With DFT-HSE06, we obtain for an N dangling bond (backed by three Ga) with added H near the interface of Si3N4 on the polar faces of GaN (1.0 Å into the GaN from interface 2, the N face, (000-1), of GaN against Si3N4) (remark: one site in one model; the defect moves or rebonds away from this site; its rebonding leaves an atom further out short of a bond; a lower structure may be missing; a form with H as a separate proton is probably lower; not checked against measurements) a H binding energy (positive if bound) relative to interstitial H 4.9 Å into GaN, Fermi level at the GaN VBM of -1.34 eV.